First-principles data

Ge3 N8 Si3 (space group Imm2, No. 44) was studied in PBEsol, where its average electron effective mass equals 0.38 m0. Within PET-MAD-S 1.6 (machine-learned potential), Al1 Mo1 Si1 (space group P3212, No. 153) is found to have an E_f of -0.4 eV/atom. Within LDA, the (010) surface of SrMgF4 (strontium magnesium fluoride) (space group Cmc21, No. 36) (film 22.1 angstroms in thickness) is found to have an electron affinity of 1.9 eV. Within r²SCAN, Bi1 Li1 (space group P4/mmm, No. 123) is found to have a mean density of states in a window of roughly ±0.4 eV centred on EF of 0.290 states/eV per atom. Au1 Ni2 Ti1 Zn2 (space group P4mm, No. 99) was studied in PBE, where its V/N equals 14 A^3/atom. the (11-20) N2 Nb1 Ta1 surface (space group P-6m2, No. 187) (film 8.9 angstroms in thickness) was studied in PBE, where its surface energy σ equals 2.5 J m⁻². Within PBEsol, the (11-20) Au1 In1 Sb2 surface (space group P3m1, No. 156) (film 4.3 angstroms in thickness) is found to have a surface energy σ of 0.4 J m⁻². Within PBEsol, N5 Ti4 Zr1 (space group I4/m, No. 87) is found to have an elastic tensor component C33 of 602.5 GPa and an elastic tensor component C44 of 152.2 GPa. the (100) Co1 Cu1 Ni1 surface (space group C2/m, No. 12) (film 12.2 angstroms in thickness) was studied in EAM (force field), where its surface energy σ equals 1.9 J m⁻². thortveitite-type magnesium pyroarsenate (space group C2/m, No. 12) was studied in HSE03, where its computed smallest direct gap equals 4.777 eV. Experiment gives undoped Tl3AsSe3 (R3m) a band gap of 1.3 eV. A neutral Se-on-As antisite in Tl3AsSe3 (space group R3m) (28-atom cell) was studied in r²SCAN (remark: doubtful: the moment doesn't fit the electron count, so bands are partly filled on this k-mesh), where its computed widest gap in the density of states around EF equals 0.450 eV and its computed HOMO-LUMO gap equals 0.000 eV. The (11-20) surface of AuAg3 (space group R-3m) (5.8 Å film) was studied in PBEsol (remark: doubtful), where its mean density of states in a window of roughly ±0.2 eV centred on EF equals 0.408 states/eV per atom.